DFT results

[r2SCAN] Ti10Nb4Ga [C2/m, #12]: maximum integrated spin magnetization within an atomic sphere = 1.11 μB
[r2SCAN] Ba3Np2N6 [I4/mmm, #139]: magnetization M = 0.04 μB per atom
[r2SCAN] NbCrAl [Amm2, #38]: plasma frequency = 1.21 eV, RMS Fermi velocity = 1.44 ×10⁵ m/s, resistivity–mean free path product (ρλ) = 53.1 ×10⁻¹⁶ Ω m², smallest intraband plasma frequency = 1.11 eV, largest principal plasma frequency = 1.36 eV, ρ_0λ along the best axis = 43.8 ×10⁻¹⁶ Ω m²
[r²SCAN+U+rVV10] KTlCoCl4 [P21/m, #11]: electron effective mass m_n* (density of states) = 12 m0, effective density of states in the conduction band at 300 K = 1.1e+21 cm^-3, ΔE to next CB (same spin) = 0.00 eV, effective hole mass = 4.9 m0, m_h* (DOS) = 6.2 m0, VB effective density of states at 300 K = 3.8e+20 cm^-3
[HSE06] Eu5O4(SeO3)2Cl3 [C2/m]: calculated E_g = 2.23 eV
[HSE06] Li4Sr2CaSb4 [Immm, #71]: calculated band gap with SOC = 0.00 eV
[r2SCAN] Ba2CaBiO6 [R-3, #148]: formation enthalpy = -2.25 eV/atom
[r2SCAN] YZnAl4 [Cmcm, #63]: imaginary part of the interband dielectric function at 3 eV = 20, imaginary part of the interband dielectric function at 5 eV = 5.0
[r2SCAN] ZrRhZn2 [Pmmn, #59]: average atomic basin volume of zirconium from Bader analysis = 13.6 Å³, average atomic basin volume of rhodium from Bader analysis = 20.0 Å³, average atomic basin volume of zinc from Bader analysis = 14.5 Å³
[r2SCAN] TlMnTeO6 [P312, #149]: T_C = 58 K, mean-field ordering temperature = 69 K, paramagnetic Curie temperature θ_p = 69 K, spin wave (SW) bandwidth W_SW = 23 meV
[r²SCAN+rVV10] C11H17NO2 [P21]: electron effective mass m_n* (density of states) = 3.2 m0, effective density of states in the conduction band at 300 K = 1.4e+20 cm^-3, energy separation to the next conduction band = 0.11 eV, effective hole mass = 5.4 m0, m_h* (DOS) = 5.7 m0, VB effective density of states at 300 K = 3.4e+20 cm^-3
[r2SCAN] LaYCuZn [P4mm]: La 5d partial density of states at the Fermi level per eV per La atom = 1.17, La 4f partial density of states at the Fermi level per eV per La atom = 0.13, Y 4d partial density of states at the Fermi level per eV per Y atom = 0.88, Cu 3d partial density of states at the Fermi level per eV per Cu atom = 0.11, Zn 3d partial density of states at the Fermi level per eV per Zn atom = 0.015
[r2SCAN] IrPd3B2 [Pm, #6]: imaginary part of the interband dielectric function at 0.5 eV = 55, imaginary part of the interband dielectric function at 0.75 eV = 29, imaginary part of the interband dielectric function at 1 eV = 17, imaginary part of the interband dielectric function at 1.25 eV = 17, imaginary part of the interband dielectric function at 1.5 eV = 18, imaginary part of the interband dielectric function at 2 eV = 17
[r2SCAN] HfCu2Au [Pmmn]: resistivity–mean free path product along the worst axis = 17.4 ×10⁻¹⁶ Ω m²
[HSE06] Y2W2O9 [P-1, #2]: calculated E_g (direct) = 4.48 eV, calculated band gap with SOC = 4.46 eV, calculated spin-orbit-corrected direct band-gap energy = 4.46 eV
[r²SCAN+U] Sr2NiCmO6 [Fm-3m, #225]: Ni-projected spin moment magnitude from a calculation with spin-orbit coupling = 1.33 μB, magnitude of the Cm spin magnetic moment with spin-orbit coupling = 4.52 μB, spin contribution to the total magnetic moment with SOC = 5.86 μB per formula unit
[r²SCAN shifted to the HSE06 gap + spin-orbit coupling] hexagonal ZnTe [P63mc, #186]: calculated absorption edge offset above E_g = 0.12 eV, optical absorption edge at 10 μm⁻¹ (direct transitions only) = 3.30 eV, direct optical absorption coefficient α at λ = 589 nm = 0.39 per μm, theoretical maximum power conversion efficiency of a 0.5 μm thick solar cell from direct absorption = 17.7 %
[r²SCAN shifted to the HSE06 gap] Rb2CuCl2F2 [Immm, #71]: long-wavelength refractive index = 1.62, ε_∞ = 2.61, refractive index at 589 nm = 1.64, birefringence in the long-wavelength limit = 0.120, birefringence (λ = 589 nm) = 0.149, Abbe number = 29
[r2SCAN] BaAgIn3 [I4mm, #107]: average atomic basin volume of barium from Bader analysis = 29.0 Å³, average atomic basin volume of silver from Bader analysis = 26.5 Å³, average atomic basin volume of indium from Bader analysis = 28.6 Å³
[r2SCAN] NaLi2YAs2 [P-3m1, #164]: formation enthalpy = -1.09 eV/atom
[r2SCAN] K3AmO4 [P2/c, #13]: 3p-projected electron count per K site in the occupied bands = 5.9, potassium 3p band centre (filled states only, valence band top at zero) = -12.96 eV, 6d-projected electron count per Am site in the occupied bands = 1.5, americium 6d band centre (filled states only, valence band top at zero) = -2.95 eV, 5f-projected electron count per Am site in the occupied bands = 5.8, americium 5f band centre (filled states only, valence band top at zero) = -1.37 eV
[r²SCAN + spin-orbit coupling] C12H9ClN2O [P-1, #2]: valence-band spin splitting = 0.00 meV, k-linear spin-splitting coefficient of the valence band = 0.00 eV Å, CB spin splitting = 0.00 meV, k-linear conduction-band spin-splitting coefficient = 0.00 eV Å
[r2SCAN] La2Co2Cu [Immm, #71]: La 5d partial density of states at the Fermi level per eV per La atom = 0.53, La 4f partial density of states at the Fermi level per eV per La atom = 0.075, Co 3d partial density of states at the Fermi level per eV per Co atom = 0.35, Cu 3d partial density of states at the Fermi level per eV per Cu atom = 0.053
[r²SCAN+rVV10 shifted to the HSE06 gap] GdFe(CN)6·4H2O [Cmcm, #63]: long-wavelength refractive index = 1.66, ε_∞ = 2.76, refractive index at 589 nm = 1.69, birefringence in the long-wavelength limit = 0.018, birefringence (λ = 589 nm) = 0.023, Abbe number = 30